formula; space group; functional; calculated excess of the least direct gap over the band gap in TASK [eV]
LuTiTaO6; Pna21, orthorhombic; TASK; 0.00